Computed values

1. gas-phase dissociation SiMe2(NEtMe) → SiMe2 + NEtMe: PBE0-D3(BJ)//ωB97X-D3(BJ) (remark: not checked against measurements) ΔE<sub>diss</sub>(0 K) 2.94 eV
2. [Ga(C<sub>2</sub>H<sub>8</sub>N<sub>2</sub>)(H<sub>2</sub>O)<sub>4</sub>]³⁺(aq), octahedral, singlet, ligand bound by 2 amine N; ligand, in any protonation state: ethylenediamine: ωB97M-V/SMD//B3LYP-D4 with no outer waters orbital energy of the HOMO -11.915 eV, E<sub>LUMO</sub> (possibly a diffuse state) 0.170 eV, solvation energy ΔE<sub>solv</sub> in implicit solvent -1881.8 kJ mol⁻¹, electric dipole moment with respect to the center of mass 7.90 D
3. clean RuAl(110), N atom (bonded to 2 H and C, and to Ru of the surface) of intact adsorbed MeNH2, coverage 1.00 per nm²: r2SCAN+rVV10 d_N-H 1.01 Å, d_N-C 1.48 Å, adsorbate–surface N–Ru bond length 2.22 Å, height z (z = 0 at the top heavy atom of the adsorbate-free surface) 2.4 Å
4. the reaction Ti(NH3)I4* → Ti(NH2)(HI)I3* on N/Ti-terminated TiN(100): rev-vdW-DF2 (remark: further bonds break past the saddle) transition-state N–H bond length for the bond being broken 1.53 Å, forming I-H bond distance at the TS 1.80 Å, TS imaginary mode frequency with a frozen slab (absolute value) 418 cm-1, transition-state net Bader charge of the adsorbate -0.68 e, ZPE difference between transition state and initial state -0.19 eV
5. formation of cyclo[C(CH<sub>3</sub>)(SiCl<sub>2</sub>)CHCHCHCH]* and Cl* from cyclo[C(CH<sub>3</sub>)(SiCl<sub>3</sub>)CHCHCHCH]* on the Si termination of PtSi(011) (lattice constants b < a < c): RPBE//rev-vdW-DF2 activation energy from the adsorbed reactant 1.02 eV, E<sub>TS</sub> − E(gas-phase reactant) 0.65 eV
6. the gas-phase dissociation TaF4(OtBu) → TaF3(OtBu) + F: ωB97M-V//ωB97X-D3(BJ) (remark: not checked against measurements) ΔE<sub>diss</sub>(0 K) 6.07 eV
7. bare W(110) surface, reaction HfI4 → HfI3* + I* at a full inhibitor layer of butanethiol (bound by BuSH → C4H9* + S* + ½ H2; 2.7 per nm²), 1.48 nm² cell: optB88-vdW//r2SCAN+rVV10 (remark: not checked against measurements; the inhibitors move aside, over an unknown barrier) reaction energy to the adsorbed products, relative to the separated reactants -1.32 eV
8. the gas-phase dissociative ionization e⁻ + SH(OMe) → S(OMe)⁺ + H + 2 e⁻: PBE0-D3(BJ)//ωB97X-D3(BJ) (remark: not checked against measurements) minimum energy thermochemically required for the reaction at 0 K 11.99 eV
9. surface reaction of acac ligands with adsorbed N<sub>2</sub>H<sub>4</sub> to adsorbed Hacac and NH<sub>2</sub>NH on Rh(111), Hacac: acetylacetone (enol), acac: acetylacetonate: harmonic transition-state theory on optB88-vdW//rev-vdW-DF2 (remark: the same calculation in rev-vdW-DF2 missed its lab check on barriers) log10 of the reverse rate constant in s⁻¹ at 300 °C, per site at unit coverages 9.3
10. cubic TiC in #225, Ni diffusion by exchange with a vacancy, on C's site, paired with a vacancy of C: HSE06 on r2SCAN geometries (remark: not checked against measurements; a hybrid on so coarse a k-mesh is unreliable in a metal; activation energies built on it missed their lab check) activation energy for migration in three dimensions 2.39 eV
11. the reaction 2/3 AlH3(N(CH3)3)(g) + 1/2 [CoCl2]2(g) → Co(s) + 2/3 AlCl3(g) + 2/3 N(CH3)3(g) + H2(g): r2SCAN+rVV10//rev-vdW-DF2 (remark: this method missed its lab check, putting depositions too far uphill) E<sub>elec</sub>(products) − E<sub>elec</sub>(reactants) -2.26 eV, reaction free energy ΔG(T = 200 °C, p<sub>i</sub> = 1 bar for each gas) -2.83 eV, reaction free energy ΔG(T = 300 °C, p<sub>i</sub> = 1 bar for each gas) -2.94 eV, reaction free energy ΔG(T = 400 °C, p<sub>i</sub> = 1 bar for each gas) -3.05 eV
12. tetragonal (P42/nmc) Hf0.5Zr0.5O2 with Se on 3.12% of the anion sites, stress-free, one quasi-random Hf16Zr16O62Se2 cell: DFT-r2SCAN (remark: not checked against measurements; the tetragonal cell is distorted, and is tetragonal only on average) minimum pseudocubic lattice parameter 5.132 Å, second-longest pseudocubic lattice parameter 5.154 Å, longest pseudocubic lattice parameter 5.311 Å
13. gas-phase reaction MoF5(NiPr2) → MoF5 + NiPr2: r2SCAN-D4//PBE0-D3(BJ) (remark: not checked against measurements) bond-breaking enthalpy at 298 K 212.3 kJ mol⁻¹
14. gas-phase dissociative electron attachment e⁻ + Ru(allyl)Br(CO)3 → RuBr(CO)3⁻ + allyl: PBE0-D3(BJ)//ωB97X-D3(BJ) (remark: not checked against measurements) minimum energy thermochemically required for the reaction at 0 K -0.33 eV
15. isolated slab with 8 metal-atom layers built from bulk ferroelectric Pca21 ZrO<sub>2</sub> in the (101) orientation, polar axis c, at -1.5% biaxial strain, with 1 × (OH⁻ added on the positive face and H⁺ added on the negative face) per 36 Å² cell: r2SCAN+rVV10 (remark: not checked against measurements; sensitive to the arrangement of H; the k-mesh can miss a band edge) E<sub>ea</sub> relative to the bulk conduction-band edge (positively polarised face) 1.87 eV, electron affinity χ of the negatively poled surface, referenced to the bulk conduction band minimum 1.91 eV
16. amorphous SiO<sub>2</sub> with 4.1 OH/nm², reaction Ru(tmm)(CO)3 → Ru(tmm)(CO)2* + CO (Ru(tmm)(CO)3 = tricarbonyl(trimethylenemethane)ruthenium) at a full inhibitor layer of butanoic acid (bound by nPrCOOH + OH* → C4H7O2* + H2O; 3.4 per nm²), less one molecule per cell,, 1.45 nm² cell: rev-vdW-DF2//r2SCAN+rVV10 (remark: not checked against measurements; an unconfirmed saddle; one patch of a glass that a learned potential made; the slab has a lower form) saddle-point energy relative to the isolated reactants 1.14 eV, activation barrier from the adsorbed state 1.69 eV, ΔE<sub>TS</sub>, inhibited minus uninhibited surface, each at its best site 0.06 eV
17. single Ru adatom atop a coherently strained Rh monolayer on Ru(0001): r2SCAN+rVV10 (remark: not checked against measurements; the added element's arrangement is assumed) adatom migration barrier for hopping in the most favorable direction 0.198 eV
18. interstitial fluorine at the Σ3 (111)[1-10] symmetric tilt grain boundary in NiAl with the CsCl structure, 1.76 solute atoms per nm²: RPBE (remark: not checked against measurements) most-stable-site segregation energy, bulk NiAl same-site reference, negative when bound -1.35 eV
19. MoO<sub>2</sub>(N(CH<sub>3</sub>)<sub>2</sub>)I + SiH<sub>3</sub>I channel of the bimolecular gas-phase MoO<sub>2</sub>I<sub>2</sub> + SiH<sub>3</sub>N(CH<sub>3</sub>)<sub>2</sub> reaction: ωB97X-D3(BJ) length of the reacting Mo–I bond in the first reactant 2.57 Å, Mayer bond order of the reacting Mo-I bond in the first reactant 1.12, q<sub>Hirshfeld</sub>(Mo) in the first reactant 0.75 e, second reactant's reacting Si–N bond length 1.72 Å, Mayer bond order of the second reactant's reacting silicon–nitrogen bond 1.11, Hirshfeld charge of the silicon atom in the second reactant 0.34 e
20. sodium in place of an tantalum atom in amorphous TaC, mean over sites: PBEsol on r2SCAN geometries (remark: not checked against measurements; a learned potential made the glass; some hops end in hardly any well; some hops differ from the host atom's; only 2 sites gave a value; sites were chosen for an easy hop of the host's atom) ΔE<sub>a</sub> vs Ta self-diffusion, vacancy hop (barrier difference − binding) -1.29 eV
21. the aqueous equilibrium [Zn(H2O)6]²⁺ + C6H4NO2⁻ ⇌ [Zn(C6H4NO2)(H2O)4]⁺ + 2 H2O, ligand, in any protonation state: picolinate: ωB97M-V/C-PCM//B3LYP-D4 with no outer waters (remark: the same calculation in ωB97M-V/SMD missed its lab check) log₁₀ K<sub>bind</sub> (25 °C) 15.8
22. Ta adatom on free-standing 1L 1H-WS<sub>2</sub> with one V_W point defect: r2SCAN+rVV10 (remark: this method missed its lab check) binding energy at the most stable site, relative to the free atom (positive = bound) 15.72 eV, most favorable site energy measured from bulk tantalum -7.41 eV, lowest-energy-site energy with respect to an adatom on the pristine monolayer -13.37 eV
23. gas-phase reaction Mo(NMe2)5 → MoH(NMe2)4 + MeN=CH2: transition-state theory on PBE0-D3(BJ) (remark: not checked against measurements) log10 k<sub>uni</sub> (s⁻¹) in the high-pressure limit at 200 °C -2.0, log10 k<sub>uni</sub> (s⁻¹) in the high-pressure limit at 300 °C 0.7, log10 k<sub>uni</sub> (s⁻¹) in the high-pressure limit at 400 °C 2.6
24. Si0.5Ge0.5(100)-(2×1), with one H on each dimer atom, after adsorbing 4.9 HCl per nm², 1.23 nm² cell: HSE06//r2SCAN+rVV10 (remark: a rebuilt layer, which a real surface needn't reach; one random arrangement of the alloy; r2SCAN+rVV10 missed its lab check on level shifts) energy of the slab's highest occupied electronic state, with the vacuum level at zero -5.91 eV, lowest unoccupied state of the slab, referenced to the vacuum level -3.88 eV